DFT results

Within HISS, thallium bismuth sulfide (TlBiS2) [R3m] is found to have a theoretical band gap of 1.39 eV. Measurements on TlBiS2 (R-3m) find a band gap of 0.4 eV.